Computed values

Q: What does r2SCAN+rVV10 give for andalusite (Al₂SiO₅) (uniaxially strained by +4.5% along [001])?
A: The electron effective mass is 0.44 m_e.

Task: estimate the LAK result for AgSbO3 (R-3) (on the lattice of NaSbO3).
Answer: electron effective mass 0.26 m_e

Task: estimate the PBE+D3(BJ) result for monoclinic caesium hydrogen sulphate (CsHSO₄) (No. 14).
Answer: electron effective mass 0.48 m_e

Task: estimate the PBE result for monoclinic FeRbTe₂ (No. 15) (remark: doubtful).
Answer: electron effective mass 2.38 m_e

Q: What does WC give for tetragonal Mg₂SrPAs (No. 99)?
A: The electron effective mass is 0.36 m_e.

Task: estimate the PBE+U result for cubic SnSiO₄ (No. 216).
Answer: electron effective mass 0.47 m_e

Q: What does LDA give for anatase-type zirconium(IV) oxide (No. 141) (biaxial ε∥ = -2%, (110) plane)?
A: The electron effective mass is 0.56 m_e.

Task: estimate the WC result for 3R-copper(I) gallium oxide.
Answer: electron effective mass 0.45 m_e

Q: What does PBE give for rhombohedral GeSi₇C₈ (No. 160)?
A: The electron effective mass is 0.50 m_e.

Task: estimate the rev-vdW-DF2 result for monoclinic zirconium(IV) bromide (ZrBr₄) (No. 13) (biaxial ε∥ = +3%, (001) plane) (remark: doubtful: the k-points may have missed a band edge, or a crossing of bands).
Answer: electron effective mass 3.18 m_e

Q: What does PBEsol give for ScGaAl2O6 (R3)?
A: The electron effective mass is 0.46 m_e.

Q: What does r2SCAN give for trigonal Al₂YbYO₆ (No. 164)?
A: The electron effective mass is 0.41 m_e.

Q: What does PBE give for hexagonal CaSrO₂ (No. 187) (uniaxially strained by +1% along [1-100]) (remark: doubtful)?
A: The electron effective mass is 0.76 m_e.

Task: estimate the r2SCAN result for tetragonal potassium scandium tetrafluoride (KScF₄) (No. 119).
Answer: electron effective mass 2.59 m_e

Task: estimate the PBEsol result for a freestanding sheet of Zr₂P₂ClBr (strained +2% along both in-plane axes).
Answer: electron effective mass 0.78 m_e

Task: estimate the PBE result for BaSrTi2O6 (Pmm2) (at 3 GPa).
Answer: electron effective mass 0.58 m_e